Y2C3N6 [C2/m], Ge on the N site (site 3 of 3), on 1 of 18 sublattice sites | DFT-LDA | net μ_spin per cell: 1 μ_B | largest atomic spin magnetic moment: 0.348 μ_B
Zr10Ga3Sb3 [P-62m], neutral Zr-site vacancy (8-fold site), supercell of 32 atoms | HSE | DOS near EF (about ±0.4 eV): 0.468 states/eV per atom
K2PbZrSe4 [P2/m], Rb on the K site (site 1 of 2), on 1 of 8 sublattice sites | DFT-LDA (remark: doubtful: it includes the strain energy of another functional's geometry) | substitutional energy: -0.05 eV
Ru3Rh3Co [R3m] | SOGGA (remark: doubtful: it includes the strain energy of another functional's geometry) | enthalpy of formation: 0.08 eV/atom
Sc6PtSn2 [P31m], Sb on the Sn site, on 1 of 12 sublattice sites | r2SCAN+SOC (remark: doubtful: it includes the strain energy of another functional's geometry) | substitutional energy: -0.63 eV
HfPt2O6 [P-31m] | HISS | electron band mass: 0.73 m_0
Sc3NiAl3Si2 [P-62m], (10-10) slab, 5.7 Å thick film | GGA-PBEsol | work function φ: 3.69 eV
LiAuC2 [P-6m2], (11-20) slab, 9.4 Å thick film | DFT-LDA (remark: doubtful: it includes the strain energy of another functional's geometry) | surface energy γ: 0.42 J m⁻²
MoRhPt [I4mm], (110) surface, 5.8 Å film | r²SCAN | DOS near EF (about ±0.2 eV): 1.152 states/eV per atom
Ti4Fe2As3 [Amm2], (010) slab, 5.5 Å thick film | r2SCAN+rVV10 (remark: doubtful: it includes the strain energy of another functional's geometry) | surface energy γ: 2.04 J m⁻²
Cd3ZnS4 [R3m] | Stillinger-Weber (force field) | volume per atom: 23.4 Å^3/atom
Cu2GeSSe2 [Cmc21], (100) slab, 11.5 Å thick film | r2SCAN+rVV10 | electron affinity (EA): 4.21 eV
Rb2Cd2SSe2 [C2/m], (110) surface, 12.2 Å film | HISS | electron affinity (EA): 1.91 eV
Y10In3Sn3 [P-62m], neutral In-site vacancy, supercell of 32 atoms | GGA-PBEsol | DOS near EF (about ±0.4 eV): 0.938 states/eV per atom
MgScRhPd, film with its surfaces parallel to the (110) planes, approximately 11 Å thick, with Ag on the outermost Mg sites | HISS | work function φ: 3.99 eV
TiVO4 [P-1] | EV93 | largest atomic spin magnetic moment: 0.950 μ_B
Y4Ni2SnGe4 [P-1], As on the Ge site (8-fold site), on 1 of 12 sublattice sites | SevenNet-0 (machine-learned potential) | substitutional energy: -0.47 eV
tetragonal diplatinum silicide, Ca on the Pt site, on 1 of 16 sublattice sites | r2SCAN+SOC | DOS near EF (about ±0.4 eV): 0.401 states/eV per atom
BaPt2Ga2 [P4/nmm], (100) slab, 4.4 Å thick film | GGA-PBEsol | calculated band gap Eg: 0.00 eV
Sr2ZnNAs [P21/m], (100) surface, 6.5 Å film | HSE12s | electron affinity (EA): 1.65 eV
Ti2RhPtGa2 [P-6m2], Nb on the Ti site, x_Nb = 16.7% | r²SCAN | DOS near EF (about ±0.4 eV): 0.550 states/eV per atom
RbKAlF5 [Pmmm], Sr on the K site, on 1 of 4 sublattice sites | HSE (remark: doubtful: it includes the strain energy of another functional's geometry) | substitutional energy: 1.11 eV
Rh4PtGa5 [P4/mmm] | DFT-LDA (remark: doubtful: it includes the strain energy of another functional's geometry) | enthalpy of formation: -0.62 eV/atom
TaIrSi [Pnma], Ag on the Ta site, on 1 of 8 sublattice sites | r²SCAN | cell parameter a: 6.392 Å | length of lattice vector b: 3.821 Å | unit-cell parameter c: 7.256 Å | mean distance between the dopant and its 15 nearest neighbours: 2.972 Å | change in cell volume per atom: 0.679 %